Calculated properties

When ordered InP0.5Sb0.5 [R3m, rhombohedral] is calculated with DFT-LDA, the lowest optical-branch frequency at the BZ center (negative for an imaginary mode) is 29.08 cm^-1.
When Sr3Si5 [P-62m] is calculated with hybrid DFT (HSE06), the calculated E_gap is 0.00 eV.
We ran DSH on MgCdZn3S5 [R3m, rhombohedral] and found that its calculated min. direct gap is 3.442 eV.
We ran DFT (PBEsol) on ErSc3In2N6 [P3m1] and found that its volume per atom is 12.0 Å^3/atom.
When TaWMo2As4 [Amm2, orthorhombic] (lattice fixed to that of TaWMo2P4) is calculated with hybrid DFT (HSE06), the calculated E_gap is 0.00 eV.
When Sc3In2AgSe8 [R3m, rhombohedral] is calculated with hybrid DFT (HSE06) (remark: without LO-TO splitting), the maximum zone-center phonon frequency (no LO-TO splitting) is 295 cm^-1.
When BaSrCrTaO6 [F-43m] (at 4 GPa) is calculated with MACE-MPA-0 (machine-learned potential) (remark: not the ground state; without LO-TO splitting), the maximum zone-center phonon frequency (no LO-TO splitting) is 817 cm^-1.
When SnGe4Si [Imm2, orthorhombic] (under an applied pressure of 1.5 GPa) is calculated with QSGW, the calculated E_gap is 0.87 eV.